Simulation summary

Formula & System & Functional & Remark & Hydrogen-to-deuterium isotope effect on the backward reaction rate at 125 °C & Hydrogen-to-deuterium isotope effect on the backward reaction rate at 400 °C \\
\hline
near-interface Si dangling bond backed by three O, SiO$_2$ on Si$_{0.75}$Ge$_{0.25}$(001) strained to Si & 3.6 Å into the amorphous SiO2 from interface 2, total charge 0, reaction: Si• + H2 → Si-H + H & r2SCAN + harmonic transition-state theory & one path at one site in one model; the products have a lower arrangement; only H's modes are counted; no tunnelling; the same calculation in HSE06 missed its lab check & 2.3 & 1.8 \\